1. the reaction CH3CH2OH* → CH3CHOH* + H* on Ir(111) precovered with 1.9 (MeCp) per nm², 1.61 nm² cell: harmonic transition-state theory on RPBE//rev-vdW-DF2 (remark: any barrier to entering the layer is left out) common logarithm of the reaction probability per surface collision from the gas phase at 300 °C, layer blocking not included -12.3
2. amorphous Ga-Zn-O with Ga:Zn = 1:5, Zn atom (bonded to 4 O; 3.18 Å from the defect) at interstitial H (charge -1; as H on metal; nearest metals Zn at 1.7 Å, Ga at 1.8 Å, Zn at 2.2 Å, Zn at 3.0 Å and Zn at 3.1 Å): HSE06 on r2SCAN geometries (remark: such values missed their lab check; a learned potential made the glass; usually not the lowest form at this charge) C_Q (e²qQ/h) of ⁶⁷Zn 19.1 MHz
3. Ta<sub>4</sub>N<sub>3</sub> (#139), W on the Ta site, NaCl-type lattice with ordered vacancies, most favourable of the nonequivalent sites: RPBE on r2SCAN geometries (remark: not checked against measurements) defect formation energy of dissolved W, chemical potentials fixed by bulk W and bulk Ta 1.37 eV
4. the aqueous cleavage of the Si-O bond of Si(CH2OH)(OH)2-OSiH3 (a cluster model of a low-k film or a silane's monolayer) by F⁻, 3 further explicit waters, etchant at 1 mol/L, associative path: LC-ωPBE-D3(BJ)/SMD//B3LYP-D4 (remark: this method missed its lab check) Gibbs free energy barrier at 25 °C (largest rise from the reactants or any preceding minimum) 65.1 kJ/mol, log₁₀(k<sub>TST</sub>/s⁻¹) per bond (25 °C, [etchant] = 1 M) 1.4